Calculated properties

Q: What does TASK give for Sn on In's site near the interface of amorphous Al2O3 on bixbyite In2O3(001) (3.7 Å into the bixbyite In2O3 from interface 1) (remark: one site in one model; shallow levels aren't counted)?
A: The stable charge across the gap of bixbyite In2O3 is 1 e.